First-principles data

gaseous TiH(iPr)3⁺, doublet, rearranged, cation of: hydridotriisopropyltitanium
functional: ωB97X-D3(BJ)
shortest Ti-C distance: 2.019 Å